Simulation summary

OH-terminated amorphous InGaZnO4 (6.9 OH nm⁻²), surface Zn atom (bonded to 3 O, and to Cl of the adsorbate; 0.8 Å below the adsorbate-free surface's top heavy atom) beside intact adsorbed AlMe2Cl, coverage 0.86 × 10¹⁴ cm⁻² by r²SCAN+rVV10 (remark: one small patch, and a learned potential made the glass; the surface is metastable, as it has a lower form; a bond of the surface opens) => minimum bond distance r_min(Zn–O) 1.86 Å, longest Zn–O bond 2.04 Å, d(Zn–Cl_ads) 2.42 Å